Formula & Symmetry & Method & Result \\
\hline
N1 Ti2 Zn1 Zr1 & No. 123 & r²SCAN & field gradient Vzz (Zr) -11.0 ×10²¹ V/m²; field gradient's asymmetry (Zr) 0.00; quadrupole coupling size (Zr) 46.9 MHz; highest NQR line (Zr) 14.1 MHz; field gradient Vzz (Ti) -9.50 ×10²¹ V/m²; field gradient's asymmetry (Ti) 0.21 \\
C9H6F3N & P21/c & r2SCAN+rVV10 & field gradient Vzz (N) -7.88 ×10²¹ V/m²; field gradient's asymmetry (N) 0.09; quadrupole coupling size (N) 3.89 MHz; highest NQR line (N) 3.01 MHz \\
C2 Mg1 Sn1 Ti4 & No. 187 & r²SCAN & field gradient Vzz (C) 0.18 ×10²¹ V/m²; field gradient's asymmetry (C) 0.00 \\
Li2 Mg1 O4 Ru1 & No. 10 & r²SCAN & field gradient Vzz (Mg) 0.44 ×10²¹ V/m²; field gradient's asymmetry (Mg) 0.12; quadrupole coupling size (Mg) 2.10 MHz; highest NQR line (Mg) 0.627 MHz; field gradient Vzz (Ru) 10.1 ×10²¹ V/m²; field gradient's asymmetry (Ru) 0.13 \\